Calculated properties

We ran PBEsol on Be_Au in bcc Au (1 in 32) and found that its density of states within about 0.4 eV of the Fermi level is 0.286 states/eV per atom.
When the (1 0 0) surface plane of NbNaKOF5 (space group P4/nmm) (11.9 Å film) is calculated with PBEsol, the electron affinity is 3.69 eV.
When pseudobrookite TiSc2O5 is calculated with HSE12s, the theoretical band gap is 5.38 eV.
When neutral V_Sr (site 1 of 2) in Sr3GeSe4 (space group Pmn21) (32-atom cell, from the pure elements) is calculated with AM05 (remark: doubtful: it includes the strain energy of another functional's geometry), the formation energy is 4.98 eV.
We ran PBEsol on Zr_Bi in eulytite (Bi4Si3O12) (1 in 8) and found that its substitution energy is -3.08 eV.
We ran r2SCAN on NbZnF6 (space group P312) and found that its density of states within about 0.4 eV of the Fermi level is 0.969 states/eV per atom.
We ran PBEsol+D3(BJ) on neutral V_Zn in ZnCdMg2Te4 (space group I-42m) (32-atom cell) (remark: doubtful) and found that its net spin moment of the cell is 0.262 μB and its largest spin moment on one atom is 0.070 μB.
When the (1 1 0) surface plane of La2H5 (space group I41/amd) (3.9 Å film) is calculated with HSE06, the density of states within about 0.2 eV of the Fermi level is 0.141 states/eV per atom.
We ran HSE06 on Ag_Co in L21 AlFeCo2 (12.5% Ag) and found that its density of states within about 0.4 eV of the Fermi level is 0.184 states/eV per atom, its net spin moment of the cell is 22.01 μB and its largest spin moment on one atom is 3.305 μB.
We ran B1WC on InGa3V4O16 (space group C2) (remark: doubtful: it includes the strain energy of another functional's geometry) and found that its energy of mixing from InVO4 and GaVO4 in the P2/c structure is 12.74 meV/atom.
When Al_Ga in GaScCa (space group P4/nmm) (1 in 8) is calculated with PBEsol, the substitution energy is 0.77 eV.
We ran HSE06 on the (0 0 1) surface plane of IrPTe (space group Pbca) (12.2 Å film) and found that its surface energy is 0.80 J/m².